DFT results

OFR2 gives Pd substituting for Ir (site 1 of 3) in Ru5Ir3AgCu (P3m1) (16.7% Pd) an electronic density of states near the Fermi level (within about 0.4 eV) of 1.036 states/eV per atom, a spin polarization near the Fermi level of 0.69 %, a M_tot per cell of 1.504 μB and a highest spin moment of any atom of 0.716 μB. LDA predicts that a TiCu2Al(10-10) slab (P63/mmc) (3.5 Å thick film) has an E_vac − EF of 4.13 eV. PBEsol+DMFT predicts that an Y2Pd2Au(100) slab (P4/mbm) (3.7 Å thick film) has a largest screened d-shell local moment in the paramagnetic phase of 0.017 μB, a maximum equal-time d-shell moment of 0.734 μB and a quasiparticle mass enhancement of 1.008. N12 predicts that Ti3AlGa (Cm) (remark: doubtful: it includes the strain energy of another functional's geometry) has an alloy formation enthalpy from the R-3m parent compounds Ti3Al2 and Ti3Ga2 of 8.009 meV per atom. TM gives the neutral Li interstitial (Li_{i}) in Si7C5 (Pm) (C-rich case, periodic cell with 24 atoms) (remark: doubtful: it includes the strain energy of another functional's geometry) a formation energy of 0.32 eV. r²SCAN gives the neutral Ag self-interstitial (Ag_{i}) in Au12AgZn3 (P4/mmm) (32-site supercell, all Δμ = 0 relative to the elemental phases) a formation energy of 2.14 eV. r²SCAN gives Cu2InAlS2Se2 (C2) a ΔEf of -0.73 eV atom⁻¹. LDA gives Co4NiCu3 (R-3m) an electronic density of states near the Fermi level (within about 0.4 eV) of 1.209 states/eV per atom, a spin polarization near the Fermi level of -63.47 % and a highest spin moment of any atom of 1.535 μB. r²SCAN predicts that PbRu2ZrO6 (R3) has a lattice parameter a of 5.488 Å and a c of 14.06 Å. GGA-PBEsol predicts that a CuCd2InS4(100) slab (I-42m) (8.5 Å thick film) has a conduction band minimum below the vacuum level of 4.02 eV. HSE gives an IrRh2Pt(11-20) slab (R-3m) (12.2 Å thick film) an E_vac − EF of 4.74 eV. MACE-MPA-0 (machine-learned potential) predicts that a hexagonal zirconium(II) oxide(10-10) slab (16.7 Å thick film) has a surface energy σ of 0.79 J m⁻². HSE gives an Au2Cu3InSn6(11-20) slab (R-3) (3.7 Å thick film) (remark: doubtful) an E_vac − EF of 4.39 eV. HISS predicts that a Mg3Ga(11-20) slab (P-6m2) (7.9 Å thick film) has a calculated energy gap of 0.00 eV. r²SCAN gives an ordered Hf0.5Ti0.5S2(100) slab (P21) (11.6 Å thick film) a calculated energy gap of 0.74 eV. HSE predicts that ordered SrS0.25Se0.75 (P2/c) has a calculated direct band gap of 3.145 eV. vdW-DF-cx predicts that Ta5Al6 (Cmmm) (remark: doubtful: it includes the strain energy of another functional's geometry) has a ΔEf of -0.15 eV atom⁻¹. LDA+SOC predicts that TiGaO3 (R3c) has a total magnetic moment per atom of 0.20 μB per atom. GAM gives HfZrPd2Ge2 (Pmn21) a volume per atom of 17.1 Å3/atom. PBEsol+SOC predicts that the (001) surface of Ba2NiN2 (I4/mmm) (18.9 Å film) (remark: doubtful: it includes the strain energy of another functional's geometry) has a surface energy σ of 0.59 J m⁻². revPBE0 predicts that Ag substituting for Ge (AgGe) in ilmenite-type zinc metagermanate (1 of 8 replaced) has a M_tot per cell of 1 μB and a highest spin moment of any atom of 0.455 μB. GGA-PBEsol predicts that MnFe3Co3 (Fmm2) has a lattice parameter a of 2.759 Å, a unit-cell edge length b of 3.971 Å and a c of 27.69 Å. r²SCAN gives CsK11Ga12H12 (C2/m) (mid pair) a pair binding energy (negative = bound) of -0.018 eV. r²SCAN predicts that Th7Te12 (P-6) has an electronic density of states near the Fermi level (within about 0.4 eV) of 0.388 states/eV per atom.